First-principles data

r²SCAN predicts that a (101)-oriented surface of zirconium rhodium germanide (ZrRhGe) in Pnma (remark: on (101), next to Rh and Zr) has an energy of H2's fragments side by side in r2SCAN of -1.78 eV.
r2SCAN+U gives nickel gallium chromium oxide (NiGaCrO4) in P4122 a magnetic moment of 0.00 μB/atom.
r²SCAN gives TiMn2Al5 intermetallic in I4/mmm an energy of the cheapest swap of two unlike atoms of 0.98 eV.
HSE06 predicts that CuPt-ordered Ga0.5Al0.5As has a computed least direct gap of 1.69 eV, a computed band gap with spin-orbit coupling of 1.57 eV, a density of 4.46 g/cm³ and an energy above competing phases of 3 meV/atom.
r²SCAN gives perovskite LaNiO3 in R-3c a density of 7.24 g/cm³, an energy above competing phases of -65 meV/atom, a cohesive energy of 5.91 eV/atom and a states at Fermi level of 0.12 per eV per atom. In experiments on it, the density is 7.219 g/cm³ (rhombohedral).
r²SCAN predicts that Ra3Te2O9 in P63/mmc has a formation energy of -2.12 eV/atom.
r²SCAN gives a (011)-oriented surface of strontium metaphosphate (SrP2O6) in P21/c a surface energy of 0.74 J/m2.
r²SCAN gives Ba5GeTa36O96 in C2 a computed band gap of 2.56 eV.
r2SCAN+D4 gives Bi2SeS2 in R-3m a density of 6.80 g/cm³ and an energy above competing phases of 42 meV/atom.
r²SCAN predicts that the (10-12) surface of LaPd2In in P63/mmc has a surface energy of 1.04 J/m2.
HSE06 predicts that ordered Mg0.5Cd0.5GeP2 in I-4 has a computed least direct gap of 2.18 eV and a computed band gap with spin-orbit coupling of 2.17 eV.
r²SCAN predicts that sodium gadolinium oxide (NaGdO2) in I41/amd has a bulk modulus of 100 GPa.